Compound & Space group & System & Method & Remark & Result \\
\hline
Ir$_{3}$Mn & I4/mmm & neutral Mn vacancy defect, supercell of 32 atoms & DFT-r2SCAN & - & electronic DOS in a window of about ±0.4 eV centered on the Fermi energy 0.807 states/eV per atom; spin polarisation in the vicinity of the Fermi level 2.12 %; total spin moment per cell 4.019 μB; largest local spin magnetic moment μ$_{spin}$ 3.645 μB \\
Al$_{2}$CuPd & P4/mmm & neutral Cu vacancy defect, supercell of 32 atoms & r2SCAN+SOC & - & electronic DOS in a window of about ±0.4 eV centered on the Fermi energy 0.206 states/eV per atom \\
MoZr$_{5}$ & P-1 & - & DFT-r2SCAN & - & electronic DOS in a window of about ±0.4 eV centered on the Fermi energy 1.237 states/eV per atom \\
LiRhGa2 & Fm-3m & neutral Li-on-Rh antisite, 64-atom cell & DFT-HSE06 & - & electronic DOS in a window of about ±0.4 eV centered on the Fermi energy 0.271 states/eV per atom \\
CaZn11 & I41/amd & Al substituting for Zn (site 3 of 3), 1 in 22 & DFT-PBEsol & - & electronic DOS in a window of about ±0.4 eV centered on the Fermi energy 0.209 states/eV per atom \\
ordered Hf$_{0.75}$Ti$_{0.25}$SSe & P-3m1 & neutral Se vacancy defect (next to 3 Hf), supercell of 36 atoms & rVV10 & - & electronic DOS in a window of about ±0.4 eV centered on the Fermi energy 0.389 states/eV per atom \\
spinel VMg$_{2}$O$_{4}$ & - & Al dopant on a Mg site, 1/8 substitution & DFT-HSE06 & doubtful: the average over energy may be far from the value at the Fermi level itself, and can even change the other way & electronic DOS in a window of about ±0.4 eV centered on the Fermi energy 0.076 states/eV per atom; spin polarisation in the vicinity of the Fermi level 100 % \\
Au$_{2}$Pd$_{2}$Mo & P-3m1 & - & DFT-HSE06 & - & electronic DOS in a window of about ±0.4 eV centered on the Fermi energy 0.557 states/eV per atom \\